Compound  System  Method  Remark  Result
β-Si3N4(0001) with 6.0 NH2 and 6.0 NH per nm²  etch step (*N)2(*NH)Ti(NH2) + HF(g) + H2O(g) → (*N)2(*NH)TiF + H2O(g) + NH3(g) (HF replacing NH2, with H2O as the proton's relay; Ti in place of the reacting Si atom), 1.50 nm² cell  RPBE//r²SCAN+rVV10  not checked against measurements; a proton is already shared or passed in the adsorbed state  energy change on co-adsorbing the two unreacted molecules (negative means bound) -1.03 eV
amorphous SiO2 surface with an OH density of 4.1 nm⁻²  etch step (*O)SiF3 + HCl(g) + H2O(g) → *OH + H2O(g) + SiClF3(g) (HCl breaking the last Si-O back bond, with H2O as the proton's relay; once the site has reacted with 2 HF), Si site, starting bonds (Å): F 1.56, F 1.57, F 1.57, O 1.60, cell 1.45 nm²  ωB97M-V//r²SCAN+rVV10  not checked against measurements; a proton is already shared or passed in the adsorbed state; one patch of a glass that a learned potential made; one site of one small amorphous model; the surface is metastable, as it has a lower form  total co-adsorption energy of the two molecules in the initial state, negative for binding -0.89 eV